| Formula | Space group | System | Method | Remark | Result |
|---|---|---|---|---|---|
| alpha-quartz SiO₂ | P3₂21 | S(O)-C(O) associate, charge 0, C1 symmetry, atom: the defect's C, with 1 S and 2 Si as neighbours | DFT (r2SCAN) | - | on-site force constant (stiffest axis, with all other atoms held) 44.4 eV/Å²; on-site force constant (middle axis, with all other atoms held) 25.1 eV/Å²; on-site force constant (softest axis, with all other atoms held) 5.64 eV/Å² |
| 4H-SiC | - | Nᵢ-Cl(C) associate, 4H polytype, charge 0, Cs symmetry, atom: the defect's N, with 3 Si as neighbours | DFT (r2SCAN) | - | on-site force constant (stiffest axis, with all other atoms held) 55.8 eV/Å²; on-site force constant (middle axis, with all other atoms held) 24.8 eV/Å²; on-site force constant (softest axis, with all other atoms held) 12.0 eV/Å² |
| β-Si₃N₄ | - | Oᵢ-C(N) associate, charge +2, C1 symmetry, atom: the defect's C, with 1 O, 1 N and 1 Si as neighbours | DFT (r2SCAN) | - | on-site force constant (stiffest axis, with all other atoms held) 48.5 eV/Å²; on-site force constant (middle axis, with all other atoms held) 33.0 eV/Å²; on-site force constant (softest axis, with all other atoms held) 8.37 eV/Å² |
| InGaZnO₄ | P2/m | V(Zn)-Al(Ga) associate, Ga and Zn ordered in rows, charge -2, C1 symmetry, atom: the defect's Al, with 5 O as neighbours | DFT (r2SCAN) | - | on-site force constant (stiffest axis, with all other atoms held) 28.5 eV/Å²; on-site force constant (middle axis, with all other atoms held) 23.5 eV/Å²; on-site force constant (softest axis, with all other atoms held) 12.1 eV/Å² |
| zinc-blende SiGe | - | Cᵢ, an ordered alloy, charge 0, C2v symmetry, atom: the defect's C, with 2 Si and 1 Ge as neighbours | DFT (r2SCAN) | - | on-site force constant (stiffest axis, with all other atoms held) 35.4 eV/Å²; on-site force constant (middle axis, with all other atoms held) 24.3 eV/Å²; on-site force constant (softest axis, with all other atoms held) 1.04 eV/Å² |
| α-Al₂O₃ | - | P(Al), charge +2, C3 symmetry, atom: the defect's P, with 6 O as neighbours | DFT (r2SCAN) | - | on-site force constant (stiffest axis, with all other atoms held) 36.5 eV/Å²; on-site force constant (middle axis, with all other atoms held) 36.3 eV/Å²; on-site force constant (softest axis, with all other atoms held) 33.4 eV/Å² |
| C | Fd-3m | B on C's site next to Be on C's site, charge 0, nearly C3v symmetry, atom: the defect's B, with 3 C and 1 Be as neighbours | DFT (r2SCAN) | - | on-site force constant (stiffest axis, with all other atoms held) 43.8 eV/Å²; on-site force constant (middle axis, with all other atoms held) 43.1 eV/Å²; on-site force constant (softest axis, with all other atoms held) 17.8 eV/Å² |
| zinc-blende GaAs | F4̄3m | B(As), charge 0, C3v symmetry, atom: the defect's B, with 3 Ga as neighbours | DFT (r2SCAN) | - | on-site force constant (stiffest axis, with all other atoms held) 14.0 eV/Å²; on-site force constant (middle axis, with all other atoms held) 14.0 eV/Å²; on-site force constant (softest axis, with all other atoms held) 3.96 eV/Å² |
| beta-Ga2O3 | C2/m | vacancy of O next to interstitial H, charge +1, at a 3-fold site of O, Cs symmetry, atom: the defect's H, with 1 Ga as neighbours | DFT (r2SCAN) | the H fills the vacancy | on-site force constant (stiffest axis, with all other atoms held) 9.90 eV/Å²; on-site force constant (middle axis, with all other atoms held) 2.01 eV/Å²; on-site force constant (softest axis, with all other atoms held) 1.89 eV/Å²; harmonic zero-point energy with H less that with D 55 meV |
| bixbyite In₂O₃ | - | Hᵢ, charge +1, C1 symmetry, atom: the defect's H, with 1 O as neighbours | DFT (r2SCAN) | - | on-site force constant (stiffest axis, with all other atoms held) 37.8 eV/Å²; on-site force constant (middle axis, with all other atoms held) 3.87 eV/Å²; on-site force constant (softest axis, with all other atoms held) 2.72 eV/Å²; harmonic zero-point energy with H less that with D 90 meV |
| HfZrO₄ | Pc | Hᵢ-Y(Zr) associate, polar orthorhombic phase, Hf and Zr in alternate (001) planes, charge -2, C1 symmetry, atom: the defect's H, with 1 Hf, 1 Zr, 5 O and 1 Y as neighbours | DFT (r2SCAN) | - | on-site force constant (stiffest axis, with all other atoms held) 7.77 eV/Å²; on-site force constant (middle axis, with all other atoms held) 5.47 eV/Å²; on-site force constant (softest axis, with all other atoms held) 4.29 eV/Å²; harmonic zero-point energy with H less that with D 67 meV |
| diamond cubic Si | Fd3̄m | N(Si)-Au(Si) associate, charge -1, Cs symmetry, atom: the defect's N, with 3 Si as neighbours | DFT (r2SCAN) | - | on-site force constant (stiffest axis, with all other atoms held) 18.3 eV/Å²; on-site force constant (middle axis, with all other atoms held) 18.1 eV/Å²; on-site force constant (softest axis, with all other atoms held) 5.52 eV/Å² |
| diamond-cubic Ge | Fd3̄m | Hᵢ-Si(Ge) associate, at the measured lattice, charge -1, C3v symmetry, atom: the defect's Si, with 1 H and 4 Ge as neighbours | DFT (r2SCAN) | the cell may be too small | on-site force constant (stiffest axis, with all other atoms held) 15.2 eV/Å²; on-site force constant (middle axis, with all other atoms held) 15.2 eV/Å²; on-site force constant (softest axis, with all other atoms held) 10.9 eV/Å² |
| zinc-blende InP | F4̄3m | O(P)-N(P) associate, charge 0, Cs symmetry, atom: the defect's O, with 3 In as neighbours | DFT (r2SCAN) | - | on-site force constant (stiffest axis, with all other atoms held) 8.72 eV/Å²; on-site force constant (middle axis, with all other atoms held) 8.12 eV/Å²; on-site force constant (softest axis, with all other atoms held) 1.78 eV/Å² |
| wurtzite GaN | - | Hᵢ-Al(Ga) associate, charge -1, Cs symmetry, atom: the defect's Al, with 1 H and 4 N as neighbours | DFT (r2SCAN) | - | on-site force constant (stiffest axis, with all other atoms held) 20.9 eV/Å²; on-site force constant (middle axis, with all other atoms held) 19.8 eV/Å²; on-site force constant (softest axis, with all other atoms held) 15.7 eV/Å² |
| monoclinic ZrO₂ | - | Hᵢ-Nb(Zr) associate, charge 0, C1 symmetry, atom: the defect's H, with 1 Nb, 2 O and 1 Zr as neighbours | DFT (r2SCAN) | - | on-site force constant (stiffest axis, with all other atoms held) 13.2 eV/Å²; on-site force constant (middle axis, with all other atoms held) 5.26 eV/Å²; on-site force constant (softest axis, with all other atoms held) 3.33 eV/Å²; harmonic zero-point energy with H less that with D 72 meV |